| Compound | Symmetry | System | Method | Largest on-site spin moment [μB] |
|---|---|---|---|---|
| ZrFe2BaO6 | R3 | - | r²SCAN | 3.935 |
| CdMnTi2O6 | R3 | +0.75% biaxial strain in the (0001) plane | LDA | 4.634 |